First-principles data

Cr3Mo3CN5 (P3m1) was studied in AM05, where its magnetic moment equals 0.58 μB per atom.
Within DFT-PBE, intermetallic FeMnNi (Fmm2) (ε_[100] = +1%, uniaxial) is found to have a density of states within about 0.4 eV of the Fermi level of 1.326 states/eV per atom, a largest spin moment on one atom of 2.039 μB, an energy relative to the unstrained cell of 0.570 meV/atom and a uniaxial stress, positive in tension of 1.550 GPa.
Within DFT-PBE, Hf2NbMoN4 (hafnium niobium molybdenum nitride) (P-6m2) is found to have a density of states within about 0.2 eV of the Fermi level of 0.428 states/eV per atom.
Within HSE06@PBE, CdSSe4 (Pmn21) (uniaxially strained by +1.6% along [100], zero transverse strain) is found to have a calculated band gap of 1.33 eV.